crystal  space group  case  functional  remark  result
RhAl (rhodium aluminide)  Pm-3m  unsupported Ø 1.84 nm nanowire with [100] axial orientation, made, 60 atoms/cell, cell formula Al<sub>30</sub>Rh<sub>30</sub>, 300 K, I ∥ wire axis  PBEsol on rescaled r2SCAN geometries  not checked against measurements  ballistic conductance 14.9 G₀; ballistic conductance per unit area 0.435 ×10¹⁵ S/m²; ballistic conductance per unit area relative to bulk 0.903; conductivity relative to bulk at the same constant relaxation time 0.812
gadolinium-doped Hf<sub>0.5</sub>Zr<sub>0.5</sub>O<sub>2</sub>, monoclinic P21/c polymorph, 6.25% cation-site substitution, 1.56% of O sites vacant as compensation  -  epitaxial constraint: polar phase (001), biaxial strain -3%, orientation of lowest energy for this phase, 1 SQS, Hf<sub>15</sub>Zr<sub>15</sub>Gd<sub>2</sub>O<sub>63</sub>  DFT-LDA  not checked against measurements  energy difference from the polar Pca2_1 film, E − E<sub>film</sub>(Pca2_1) -8.6 meV per formula unit
5-layer stack of BN in Ab Ca Ab Ca Ac stacking  -  stacking listed bottom to top, anions in uppercase  rev-vdW-DF2  not checked against measurements  V_2 − V_1 (mean electrostatic potential at each layer's atoms, layers numbered from the bottom) -103.0 mV; V_3 − V_2 (mean electrostatic potential at each layer's atoms, layers numbered from the bottom) 131.9 mV; V_4 − V_3 (mean electrostatic potential at each layer's atoms, layers numbered from the bottom) -133.9 mV; V_5 − V_4 (mean electrostatic potential at each layer's atoms, layers numbered from the bottom) -30.8 mV
reaction Mo(acac)* → Mo(CH3C(O)CHC(CH2)O)* + H* on Mo(111)  -  acac: acetylacetonate  r2SCAN+rVV10//rev-vdW-DF2  this method puts whole depositions too far uphill  energy of reaction with all species adsorbed separately -0.71 eV
borosilicate glass with an atomic ratio B:Si = 4:15 (modeled as Si<sub>30</sub>B<sub>8</sub>O<sub>72</sub>)  -  reaction B-O + NH3 → B-NH2 + H-O of one molecule with one B-O bond, at one 1.36 Å bond picked for a low transition state, with the attacked B bonded to 3 O, and the leaving O to 1 B and 1 Si at an angle of 141° to the bond, at the transition state  r2SCAN+rVV10  the glass is a bond-switching model  imag. freq. (rest of host fixed) 594 1/cm; B–O distance (attacked atom to leaving atom) 2.13 Å; distance from the molecule-derived N to the attacked B site 1.53 Å; N(molecule)–H(transferred) distance 1.15 Å; separation between the departing oxygen and the hydrogen being transferred 1.37 Å
non-crystalline InGaZnO<sub>4</sub>  -  Zn atom (bonded to 4 O; to 5 O without the defect; 2.59 Å from the defect) at an O vacancy holding one H (charge +1; as H on metal; the missing O was bonded to 1 In and 3 Zn; nearest metals Zn at 1.8 Å, Zn at 2.0 Å, In at 2.2 Å, Zn at 2.6 Å and Ga at 3.3 Å)  r²SCAN  such values missed their lab check; a learned potential made the glass; the sign means little, as η is near 1  ⁶⁷Zn NQCC (C_Q) -23.5 MHz; EFG tensor asymmetry 0.95
intermediate in the aqueous cleavage of the Si-Si bond of Si(SiH3)2(OH)-SiH3 (a cluster model of silicon) by water (helped by HF)  -  3 further explicit waters, etchant at 1 mol/L, associative path; at this point: adduct  ωB97M-V/SMD//B3LYP-D4  -  bond order (Wiberg) of the Si–Si linkage to the departing fragment 0.77; IAO net charge q(Si) of the central atom 0.72 e; IAO partial charge of the leaving silicon atom 0.15 e
gaseous BMeF⁻  -  singlet, anion of: fluoro(methyl)boron  ωB97X-D3(BJ)  -  R_B–C 1.621 Å; R_B–F 1.393 Å; C-B-F bond angle 106 °
sinoite (disilicon dinitride oxide)  -  Ag interstitial (Ag<sub>i</sub>)  r²SCAN  -  shortest Ag–O bond length, q = -1 2.27 Å
Si (elemental silicon)  -  Ag interstitial (Ag<sub>i</sub>), charge state +1  PBEsol (partly with r2SCAN force constants) + T-matrix  not checked against measurements  resonance frequency for phonon scattering 1.9 THz
H interstitial near the interface of fully strained Al<sub>0.5</sub>Ga<sub>0.5</sub>N on GaN(0001)  -  defect 5.3 Å deep in GaN from interface 1, gallium face (0001) in contact with Al<sub>0.5</sub>Ga<sub>0.5</sub>N, attached to 1 N when its charge is +1 and 3 Ga when it is -1  TASK  one site in one model; shallow levels aren't counted  charge state with minimum formation energy at the GaN VBM 1 e; stable charge state for the Fermi level at the GaN conduction band minimum -1 e
F⁻ + PtF<sub>2</sub>⁺ ion-pair channel of gas-phase PtF<sub>3</sub> under electron impact  -  -  PBE0-D3(BJ)//ωB97X-D3(BJ)  not checked against measurements  thermochemical threshold at 0 K 10.34 eV
aqueous HF + Si(OH)<sub>3</sub>(OAl(OH)<sub>2</sub>(H<sub>2</sub>O)) reaction that gives SiF(OH)<sub>3</sub> + Al(OH)<sub>3</sub>(H<sub>2</sub>O)  -  undissociated solutes at 1 mol L⁻¹ in pure water, no explicit solvent molecules  ωB97M-V/SMD//B3LYP-D4  checked against only a few measurements; the continuum hydrates HF too weakly  Δ<sub>r</sub>G(25 °C) -18.2 kJ mol⁻¹; electronic reaction energy 1.9 kJ mol⁻¹
tricarbonyl(2,3-dimethylbutadiene)ruthenium adsorbed on W(110), with half a layer of O in threefold hollows (2×1)  -  intact molecule, surface coverage 0.88 nm^-2  rev-vdW-DF2  not checked against measurements; at best metastable, as a reacted form is lower in r2SCAN+rVV10  adsorption energy E<sub>ads</sub> (negative = exothermic) -1.43 eV
a single Pt adatom on Ir(111)  -  -  transition-state theory on r2SCAN+rVV10  this method missed its lab check on barriers  single-path hopping rate in the most favorable direction at 25 °C 2.3e+07 s⁻¹; single-path hopping rate in the most favorable direction at 100 °C 2.2e+08 s⁻¹; single-path hopping rate in the most favorable direction at 250 °C 2.8e+09 s⁻¹; single-path hopping rate in the most favorable direction at 400 °C 1.2e+10 s⁻¹
a-Si<sub>3</sub>N<sub>4</sub> with an areal density of 4.3 per nm² for NH<sub>2</sub> and 4.3 per nm² for NH  -  reaction [C2H3O2]* + Ru(EtCp)(dmpd) → dmpd* + [C2H3O2]Ru(EtCp) (Ru(EtCp)(dmpd) = (2,4-dimethylpentadienyl)(ethylcyclopentadienyl)ruthenium) at a full inhibitor layer of acetic acid (bound by AcOH + NH2* → C2H3O2* + NH3; 4.3 per nm²), cell footprint 1.16 nm², gas pressure set to 10 Pa  transition-state theory on optB88-vdW//r2SCAN+rVV10  not checked against measurements; from a constrained structure, not a true saddle; its edge-sharing tetrahedra may be unusually reactive; one patch of a glass that a learned potential made; the final products' energy is unknown; the slab has a lower form; with estimated vibrations  log10(r<sub>net</sub> / s⁻¹) per site at 150 °C, competing reactions neglected -54.6; log10(r<sub>net</sub> / s⁻¹) per site at 250 °C, competing reactions neglected -44.3; log10(r<sub>net</sub> / s⁻¹) per site at 350 °C, competing reactions neglected -37.3